Computed values

r2SCAN+SOC predicts that valence-band holes in Hf₂Pt₂GaSb (space group I4̄2d) (remark: The undoped crystal's own electrons and holes change the coefficient by 10 μV/K or more up to 10¹⁸ per cm³ at 900 K, and the second set's often at heavier doping and lower temperature too. Those values hang on the gap, and on giving electrons and holes the same relaxation time. HSE06 gives these bands a gap of 1.20 eV) has a Seebeck coefficient at 900 K (doping 1e+18 per cm³) of 481 μV/K, a Seebeck coefficient at 900 K (doping 1e+19 per cm³) of 483 μV/K, a Seebeck coefficient at 900 K (doping 1e+20 per cm³) of 290 μV/K and a Seebeck coefficient at 900 K (doping 1e+21 per cm³) of 116 μV/K.
HSE06+SOC gives n-type conduction in rhombohedral perovskite mercury titanate (space group R3̄c) a Seebeck coefficient at 900 K (doping 1e+18 per cm³) of -546 μV/K, a Seebeck coefficient at 900 K (doping 1e+19 per cm³) of -350 μV/K, a Seebeck coefficient at 900 K (doping 1e+20 per cm³) of -171 μV/K and a Seebeck coefficient at 900 K (doping 1e+21 per cm³) of -103 μV/K.